First-principles data

r2SCAN+rVV10 gives orthorhombic Y2Sc2ZrP3 in Cmcm, orthorhombic an energy of formation of -1.30 eV per atom.
r2SCAN+rVV10 gives rhombohedral CoPt2IrTe6 in R3m, rhombohedral an energy of formation of -0.28 eV per atom.